Calculated properties

CdRu2Al3 (P4/mmm) by r²SCAN+rVV10 → electronic density of states near the Fermi level (within about 0.2 eV) 0.240 states/eV per atom
AuCu<sub>4</sub>Ag (F-43m), on the lattice of AuCu4In by DFT (LDA) → electronic density of states near the Fermi level (within about 0.2 eV) 0.330 states/eV per atom
Ti<sub>3</sub>S<sub>2</sub>Te<sub>4</sub> (P3m1), at 2 GPa by HISS → electronic density of states near the Fermi level (within about 0.2 eV) 0.202 states/eV per atom
Ba2TaSnO6 (P4/mmm) by TM → electronic density of states near the Fermi level (within about 0.2 eV) 0.113 states/eV per atom